Computed values

amorphous indium-zinc oxide (5:1 In:Zn), In atom (bonded to 6 O at 2.12 to 2.23 Å), defect-free quenched configuration #7 by HSE06 on r2SCAN geometries (remark: such values missed their lab check, which had only other elements; a learned potential made the glass) => ¹¹⁵In quadrupole coupling C_Q (eQV_zz/h) 166 MHz